Simulation summary

compound  system  functional  remark  result
initially bare α-MoO3(010) slab carrying 10.8 adsorbed HCl per nm²  periodic surface cell, 1.29 nm² in area  r2SCAN+rVV10  a rebuilt layer, which a real surface needn't reach; the slab may be too thin  mean Bader charge (added H bonded to 1 O) 0.64 e; mean H-O bond length (added H bonded to 1 O) 0.996 Å
In0.5Ga0.5As(110) slab, initially bare, with Cl surface coverage of 16.5 atoms per square nanometre  periodic surface cell, 1.46 nm² in area  r2SCAN+rVV10  a rebuilt layer, which a real surface needn't reach; the alloy is an ordered stand-in  mean Bader charge (added Cl bonded to 1 Ga) -0.57 e; mean Cl-Ga bond length (added Cl bonded to 1 Ga) 2.148 Å